Simulation summary

GeSi2O6 [C2] | DFT-LDA | computed bandgap energy: 5.20 eV
Li2SbNbO6 [R-3] | r2SCAN meta-GGA | computed bandgap energy: 3.32 eV